CsAlCl4 (space group Pnma), neutral Al vacancy, 24-atom cell
functional: GW (G0W0@r2SCAN)
remark: doubtful: the cell, or its vacuum, may be too small for this result
computed largest eigenvalue gap in the neighborhood of the Fermi level: 4.400 eV
computed HOMO-LUMO gap: 4.400 eV

CaH4O2Br2 (space group C2/m)
functional: MACE-MPA-0 (machine-learned potential)
remark: doubtful
ΔH_f: -1.58 eV/atom

AuCu2Zn (space group Pmm2, No. 25)
functional: DFT-PBEsol
cell volume per atom: 13.3 Å^3/atom

AgPdS4V2 (space group P-3m1, No. 164), neutral vanadium antisite on the silver site, 32-atom cell
functional: DFT (r2SCAN)
remark: doubtful
average DOS within approximately ±0.4 eV of the Fermi level: 0.487 states/eV per atom
DOS spin polarization near E_F: 13.09 %
net spin magnetisation per cell: 3.747 μB
maximum site-projected spin moment: 2.791 μB

CoO6Te2Zn (space group P21/c, No. 14)
functional: r2SCAN+rVV10
total magnetic moment per atom: 0.30 μB per atom

silicon telluride (Si2Te3) (space group P-31m, No. 162), two-dimensional crystal, 1 layer
functional: r2SCAN+rVV10
work function Φ: 4.78 eV

Hg2MgTe6Zn3 (space group Cm, No. 8), arsenic on the tellurium site (next to 3 Hg and 1 Zn), 16.7% As
functional: DFT-PBEsol
unit-cell parameter a: 22.77 angstrom
b lattice parameter: 4.316 angstrom
unit-cell edge length c: 7.257 angstrom
average distance from the dopant site to its 4 nearest neighbors: 2.541 angstrom
volumetric strain based on volume per atom: -4.108 %

Al2As2InN (space group I-4m2, No. 119), neutral nitrogen-site vacancy, 30-atom cell, from the pure elements
functional: DFT (LDA)
remark: doubtful: it includes the strain energy of another functional's geometry
defect formation energy: 2.55 eV

AtCoO6Pb (space group P312, No. 149)
functional: PET-MAD-S 1.6 (machine-learned potential)
cell volume per atom: 13.8 Å^3/atom

CoFe2Ni(11-20) (space group R3m, No. 160), 6.2 Å film
functional: HISS
remark: doubtful: the cells may differ in a second way, such as a distortion that only some of them made, so their differences needn't come from the stated change
work function Φ: 3.63 eV

Sr3TaTi2O9 (space group P-3m1)
functional: DFT (r2SCAN)
unit-cell parameter a: 5.589 angstrom
unit-cell edge length c: 6.856 angstrom

ordered In0.5Ga1.5NAs (space group Pm, No. 6), neutral indium antisite on the arsenic site (next to 3 Ga and 1 In), 32-atom cell, from the pure elements
functional: PET-OMat-S (machine-learned potential)
defect formation energy: 1.90 eV